Task: estimate the r²SCAN result for Zr2Cu3Al (P63/mmc).
Answer: interband ε_2 at 0.5 eV 60, interband ε_2 at 0.75 eV 44, interband ε_2 at 1 eV 45, interband ε_2 at 1.25 eV 37, interband ε_2 at 1.5 eV 27 and interband ε_2 at 2 eV 19